{"formula": "gaseous Bi(OH)", "case": "name: hydroxobismuth", "xc": "B2GP-PLYP-D3(BJ)//ωB97X-D3(BJ)", "remark": "not checked against measurements", "vertical ionisation energy (VIE) [eV]": 7.78, "adiabatic ionization potential [eV]": 7.75, "electron affinity (vertical) [eV]": 0.95, "adiabatic electron affinity EA_ad [eV]": 1.10, "negative-ion vertical detachment energy [eV]": 1.11}
{"formula": "adsorbed CF2CO on Ru(0001)", "xc": "RPBE//rev-vdW-DF2", "remark": "the same calculation in rev-vdW-DF2 missed its lab check", "surface binding energy of the adsorbate, Eb (negative if bound) [eV]": -2.18, "formation energy w.r.t. H2O(g) + CH4(g) + HF(g) + H2(g) [eV]": 4.81}
{"formula": "O interstitial in a stack of amorphous HfO2 between two Ti3AlC(001) electrodes", "case": "4.0 Å inside the electrode from interface 1, 7.2×10¹³ per cm²", "xc": "PBEsol", "remark": "one site in one model; not checked against measurements", "defect formation energy, EF set by the metal electrode, μ from the total energy of the O2 molecule [eV]": -4.35}
{"formula": "zinc-blende SiGe", "sg": "F-43m, #216", "case": "H_{i} defect, an ordered alloy, in its lowest form at each charge", "xc": "HSE06", "remark": "not checked against measurements", "relaxation volume for q = +1, EF at the VBM [Å^3]": 10.8, "trace of the relaxation volume tensor for q = +1, EF at the CBM [Å^3]": 8.0, "dE_f/dε_∥ ((001) biaxial strain, tension positive, charge state +1, EF = E_VBM) [meV/%]": -74, "strain derivative of the defect formation energy for uniaxial stress along [110] (tensile strain positive), charge state +1, EF at the VBM, minimum over defect orientations [meV/%]": -52, "maximum strain derivative of the defect formation energy over orientations, uniaxial tension along [110], charge state +1, Fermi level at the VBM [meV/%]": -20}
{"formula": "initially bare amorphous HfO2, after replacing 5.0 O per nm² by 2 Br each", "case": "reaction O(surface) + 2 HBr(g) → 2 Br(surface) + H2O(g), 1.20 nm² cell", "xc": "rev-vdW-DF2//r2SCAN+rVV10", "remark": "not checked against measurements; a rebuilt layer, which a real surface needn't reach; one patch of a glass that a learned potential made", "integral reaction energy at this coverage, averaged from zero coverage [eV]": -1.14, "mean differential reaction energy over the coverage step from 2.5 per nm² to this coverage [eV]": -0.56}
{"formula": "gas-phase bond fission of CH2CHO yielding CHCHO + H", "case": "parent molecule: vinoxy radical", "xc": "r2SCAN-D4//ωB97X-D3(BJ)", "remark": "not checked against measurements; a species has a lower, rearranged form", "bond strength (BDE, 0 K) [eV]": 4.54}
{"formula": "amorphous InGaZnO4", "case": "Zn atom (bonded to 4 O; 3.91 Å from the defect) at an O vacancy holding one H (charge -1; as H on metal; the missing O was bonded to 3 In and 1 Ga; nearest metals In at 1.6 Å, In at 1.8 Å, In at 2.2 Å, Zn at 3.5 Å and Ga at 3.6 Å)", "xc": "HSE06 on r2SCAN geometries", "remark": "such values missed their lab check; a learned potential made the glass; metals trap two of the electrons, and in HSE06 such forms are almost never as stable as charge +1", "⁶⁷Zn quadrupolar coupling constant C_Q [MHz]": 35.2}
{"formula": "SiGe (F-43m) with B on 0.926% of the Ge sites (2.2×10²⁰ cm⁻³)", "case": "ordered alloy, periodic array of neutral dopants, at the undoped r2SCAN lattice, no spin-orbit coupling", "xc": "r2SCAN", "remark": "not checked against measurements", "doping-induced valence band edge shift (aligned at the host cores) [eV]": 0.020, "Bloch spectral weight of the VB edge [%]": 100, "B contribution to the valence band maximum [%]": 0.6, "ΔE_CBM (doped minus undoped, host cores aligned) [eV]": 0.014, "fraction of spectral weight preserved at the conduction band edge [%]": 100, "projection of the CBM state onto B [%]": 0.1}
{"formula": "gas-phase dissociative electron attachment e⁻ + 2-C5F8 → CF3CFCCCF3 + F⁻", "case": "parent molecule: octafluoro-2-pentyne", "xc": "B2GP-PLYP-D3(BJ)//ωB97X-D3(BJ)", "remark": "not checked against measurements", "thermodynamic energy threshold E_thr at 0 K [eV]": 1.02}
{"formula": "titanium tantalum nitride (TiTaN2)", "sg": "I41/amd, #141", "case": "V_{N}-mediated Co_{N} diffusion, an ordered alloy", "xc": "HSE06 on r2SCAN geometries", "remark": "not checked against measurements; a hybrid on so coarse a k-mesh is unreliable in a metal; activation energies built on it missed their lab check", "migration barrier in all three dimensions [eV]": 2.24}
{"formula": "C* on Si-precovered, Ni/Si-terminated NiSi(111) (7.8 Si*/nm²)", "case": "1.16 nm² cell", "xc": "rev-vdW-DF2", "remark": "this method missed its lab check on clean surfaces; the surface itself rearranges", "formation energy relative to CH4(g) and H2(g) [eV]": 1.51, "change in adsorption energy relative to the clean surface (positive = weaker binding) [eV]": -0.46}
{"formula": "gaseous TaO2(OH)", "case": "name: hydroxodioxotantalum", "xc": "CCSD(T)//ωB97X-D3(BJ)", "remark": "not checked against measurements", "vertical ionisation energy (VIE) [eV]": 10.39, "adiabatic ionization potential [eV]": 10.02, "electron affinity (vertical) [eV]": 2.21, "adiabatic electron affinity EA_ad [eV]": 2.37, "negative-ion vertical detachment energy [eV]": 2.51}